Calculated properties

ordered AlP0.5As0.5 (P3m1, No. 156), neutral v_As, 36-atom cell by PBEsol -> avg. 1NN radial relaxation around the defect (+ outward, − inward) -0.165 Å, largest displacement magnitude among host-lattice atoms 0.480 Å
Ni3IrGe2Si2 (I4mm, No. 107) by SevenNet-0 (machine-learned potential) (remark: doubtful: the cell and its end members may not have kept one structure) -> mixing enthalpy with respect to Pmm2 Ni2GeSi and Pmm2 Ir2GeSi -17.67 meV per atom
BaMgC2O6 (R-3m), (11-20) surface, 10.2 Å film by PBE+D3(BJ) -> electron affinity 2.58 eV
ordered LiTa0.5Nb0.5O3 (R3, No. 146), Zr_Ta, 1 in 4 by PBEsol -> energy of substitution 1.55 eV